Calculated properties

TiVSi4 (F222) by PW91 -> volume 14 Å³ per atom
ordered YSc2.5Ga0.5N4 (P4/mmm) by LDA (remark: doubtful: the gap is so narrow that the bands may be crossed or inverted) -> calculated band gap 0.0 eV
HfCu (P-6m2) by MACE-MPA-0 (machine-learned potential) -> volume 18 Å³ per atom
Na2SnWO6 (R-3), -1.5% (0001) biaxial strain by PBEsol -> strain normal to the (0001) plane 1.252 %
In4Sb2STe8 (C2/m) by r2SCAN+rVV10 (remark: doubtful) -> density of states within about 0.4 eV of the Fermi level 0.118 states/eV per atom
hcp elemental tantalum (P63/mmc) by PET-OMAD-S (machine-learned potential) (remark: without LO-TO splitting) -> top optical phonon 224 cm⁻¹
Na2InCl3 (P-3m1) by PBEsol (remark: doubtful) -> hole mass (harmonic mean over directions) 2.843 m_e
B12GeC2 (Cm), +1.2% strain applied along the [001] axis by PBEsol (remark: doubtful) -> mean electron mass 0.42 electron masses
ordered Cd0.4Zn0.6S (R3m), -3% (11-20) biaxial strain by PBEsol -> calculated smallest direct gap 1.380 eV
ZnSnN2 (zinc tin nitride) (P-6m2), +2% strain applied along the [1-100] axis by PBEsol -> mean transverse strain -0.713 %
ordered NaTa0.5Nb0.5O3 (R3), +2% biaxial (0001) strain at constant perpendicular cell length by PBE -> mean distance to the nearest neighbour 2.024 Å, shortest distance from Nb to its first shell of neighbours 1.917 Å, longest distance from Nb to its first shell of neighbours 2.155 Å
ordered In0.2Ga0.8As (I-4) by PBE -> mean electron mass 0.02 electron masses